Simulation summary

Within r²SCAN, the (100) In4GaAs2Sb3 surface [I-4m2] (6.7 Å thick) is found to have a surface energy per unit area of 0.5 J/m2.

Within PBEsol, Cs2PdTe2 [Immm] is found to have a ΔH_f of -0.8 eV atom⁻¹.

Within r²SCAN, Au at the Zn position in AgZn2AlS4 [I-42m] (1/8 substitution) is found to have a substitutional energy of 2.9 eV.

The (010) surface of NiIn2 [Fddd] (4.7 Å film) was studied in r2SCAN+rVV10, where its surface energy per unit area equals 1.1 J/m2.

Experimentally, CaPtAs (I41md) has a band gap of 0 eV (a metal, no gap). CaPtAs [P-6m2] was studied in r²SCAN, where its calculated bandgap equals 0.0 eV.

Cs2Tl3I5 [C2/m] was studied in PBEsol, where its V/N equals 47 Å^3/atom.

the (100) Cd5S2Te3 surface [Imm2] (6.6 Å thick) was studied in PBEsol, where its electron affinity χ equals 3.9 eV.

PtPd2Te6 [R-3] was studied in optPBE-vdW (remark: doubtful: it includes the strain energy of another functional's geometry), where its ΔH_f equals -0.3 eV atom⁻¹.

Sc5Ga2Sn [Fmmm] was studied in HSE06, where its N(E) within ~0.4 eV of E_F equals 0.634 states/eV per atom.

Within r2SCAN+D3(BJ)-ATM, a neutral Sb vacancy defect in GaAlNSb [Cc] (40-atom simulation cell) is found to have a total magnetic moment per cell of 1 Bohr magnetons and a maximum local spin moment of 0.090 Bohr magnetons.

Within PBEsol, a neutral Ga vacancy in La5Pd2Ga [Fmmm] (32-atom cell) (remark: doubtful: the average over energy may be far from the value at the Fermi level itself, and can even change the other way) is found to have a N(E) within ~0.4 eV of E_F of 1.195 states/eV per atom.

Within r²SCAN, MgHfN2 [Fdd2] is found to have an onset energy of strong light absorption (abs. coeff. 10/μm) of 4.010 eV, a R at 589 nm of 17.58 %, a real refractive index (589 nm) of 2.444, an optical constant k at λ = 589 nm of 0.000, a real refractive index (193 nm) of 2.838 and an optical constant k at λ = 193 nm of 1.570.

The (100) surface of HfTi2Al2 [P4/mbm] (7.4 Å film) was studied in r²SCAN, where its surface energy per unit area equals 2.1 J/m2.

Within HSE06@PBE, the (100) Ga2AlP3 surface [C2] (17.3 Å thick) is found to have an electron affinity χ of 4.0 eV.

Mn10Ge3Si3 [P-62m] was studied in PBEsol+DMFT, where its largest paramagnetic-state d-shell local moment at long times equals 3.007 Bohr magnetons and its largest instantaneous d-shell magnetic moment equals 3.289 Bohr magnetons.

Within PBEsol, Ti4Ru5Ge [P4/mmm] is found to have a V/N of 14 Å^3/atom.